First-principles data

At the GGA-PBE level, a (1 0 0) slab of tantalum manganese germanide TaMnGe<sub>4</sub> (C2/m) (film 16.3 angstroms in thickness) shows a work function of 4.6 eV.
According to GGA-PBEsol, a (110) film of LaCu2In (about 7 Å thick, with Sc for the outermost In) has a work function of 3.0 eV.
At the WC level, a (11-20) slab of strontium gallium hydride SrGa<sub>2</sub>H<sub>2</sub> (P-3m1) (film 6.7 angstroms in thickness) shows a work function of 3.2 eV.
At the GGA-PBEsol level, a (0 1 0) slab of Mg<sub>2</sub>Cu intermetallic (Fddd) (film 6.7 angstroms in thickness) shows a work function of 3.8 eV.